First-principles data

Crystal, Space group, Case, Theory, Work function Φ [eV]
orthorhombic WMo₂Si₆, "C222, orthorhombic", "(001) surface, 6.6 Å film", HSE06 hybrid DFT, 4.27
tetragonal Ru₂Co₃Si₅, "P4/mmm, tetragonal", "(110) surface, 4.1 Å film", DFT (PBE), 4.90
monoclinic Na₃Pb₂, "C2/m, monoclinic", "(110) surface, 5.1 Å film", DFT-LDA, 2.62
NbN (niobium nitride), -, "(10-10) film, about 8 Å thick", r2SCAN+SOC, 3.69